Calculated properties

MoO2Cl2 adsorbed on the bare a-InGaZnO4 surface (a = amorphous), coverage 0.86 per nm², reacted: split into MoO2Cl (on Ga and O) and Cl (on Zn), 1 Mo-Cl bond opened / RPBE-D3//r2SCAN+rVV10 (remark: not checked against measurements; one small patch, and a learned potential made the glass; other products may be lower) / reactive adsorption energy from the gas (negative if exothermic): -2.76 eV
As substituting for one Mo atom at a depth of 2.5 Å in Mo(111) / RPBE on rescaled rev-vdW-DF2 geometries (remark: the same calculation in rev-vdW-DF2 missed its lab check on pure metals) / substitution energy (As taken from gaseous AsH3 minus 3/2 H2, Mo returned to solid Mo): 0.58 eV / segregation energy (from the like site 5.2 Å deep, negative if this site is favored): 0.20 eV